| Compound | Symmetry | Case | Theory | Result |
|---|---|---|---|---|
| NaAuSe | P63/mmc | - | DFT (PBEsol) | G_Hill 11.41 GPa; aggregate Young's modulus Y (VRH) 31.36 GPa; stiffness matrix element C11 110.1 GPa; stiffness matrix element C12 93.18 GPa; stiffness matrix element C13 14.92 GPa; stiffness matrix element C33 30.72 GPa |
| Ca2SeF2 | P-3m1, no. 164 | fixed Ca2SF2 cell | DFT (PBEsol) | G_Hill 42.34 GPa; aggregate Young's modulus Y (VRH) 109.1 GPa; stiffness matrix element C11 126.2 GPa; stiffness matrix element C12 54.33 GPa; stiffness matrix element C13 66.11 GPa |
| Sc5Mn4Pd | P4/mmm, no. 123 | - | MACE-MPA-0 (machine-learned potential) | G_Hill 34.56 GPa; aggregate Young's modulus Y (VRH) 87.64 GPa; stiffness matrix element C11 90.52 GPa; stiffness matrix element C12 46.44 GPa; stiffness matrix element C13 49.28 GPa; stiffness matrix element C33 95.98 GPa |
| AgAlFBr3 | P1, no. 1 | - | PET-MAD-S 1.6 (machine-learned potential) | G_Hill 3.65 GPa; aggregate Young's modulus Y (VRH) 9.36 GPa; Poisson's ratio (Hill) 0.281; longitudinal wave velocity of the polycrystalline aggregate 1.836 km s⁻¹; polycrystalline shear wave velocity 1.013 km s⁻¹; elastic-constant Debye temperature TD 107.4 K |
| Sc2TiBiO6 | R3 | - | MACE-MPA-0 (machine-learned potential) | G_Hill 49.35 GPa; aggregate Young's modulus Y (VRH) 132.1 GPa; stiffness matrix element C11 225.7 GPa; stiffness matrix element C12 124.4 GPa; stiffness matrix element C13 91.31 GPa; stiffness matrix element C33 181.3 GPa |
| AlAsO4 | C2221, no. 20 | - | SevenNet-l3i5+D3(BJ) (machine-learned potential) | G_Hill 22.27 GPa; aggregate Young's modulus Y (VRH) 45.88 GPa; Poisson's ratio (Hill) 0.030; longitudinal wave velocity of the polycrystalline aggregate 3.832 km s⁻¹; polycrystalline shear wave velocity 2.667 km s⁻¹; elastic-constant Debye temperature TD 352.5 K |
| CaPtP6 | C2/m | on the lattice of SrPtP6 | r2SCAN meta-GGA | G_Hill 25.30 GPa; aggregate Young's modulus Y (VRH) 63.39 GPa; Poisson's ratio (Hill) 0.253; longitudinal wave velocity of the polycrystalline aggregate 4.364 km s⁻¹; polycrystalline shear wave velocity 2.510 km s⁻¹ |
| BaNiCu2 | R-3m, no. 166 | - | PET-OMat-S (machine-learned potential) | G_Hill 19.58 GPa; aggregate Young's modulus Y (VRH) 52.37 GPa; stiffness matrix element C11 119.2 GPa; stiffness matrix element C12 47.83 GPa; stiffness matrix element C13 23.06 GPa; stiffness matrix element C33 76.32 GPa |